DFT results

DFT-r2SCAN run on ordered InSe₀.₅S₀.₅ in #156 finished: n_o = 2.612, n_c = 2.356
DFT-r2SCAN run on Ga₂S₃ in #8 finished: index of refraction (polarization at polar angle 82° from z, azimuth 180° from x) = 2.143, index of refraction (polarization at polar angle 8° from z, azimuth 0° from x) = 2.244, refractive index n_b (E ∥ b) = 2.269
DFT-r2SCAN run on Ba₃(BO₃)(PO₄) in #186 finished: n_o = 1.739, n_c = 1.710
DFT-r2SCAN run on BaMo2O5(SeO3)2 in Cmc21 finished: n_a = 2.042, refractive index n_b (E ∥ b) = 1.847, n_c = 1.897
DFT-r2SCAN run on SrS₂O₆ in #146 finished: n_o = 1.479, n_c = 1.464
DFT-r2SCAN run on CuGeON in #26 finished: n_a = 2.406, refractive index n_b (E ∥ b) = 2.115, n_c = 2.268
DFT-r2SCAN run on Na₃VOS₃ in #36 finished: n_a = 2.040, refractive index n_b (E ∥ b) = 2.031, n_c = 1.791
DFT-r2SCAN run on CaCu₂SiS₄ in #121 finished: n_o = 2.510, n_c = 2.415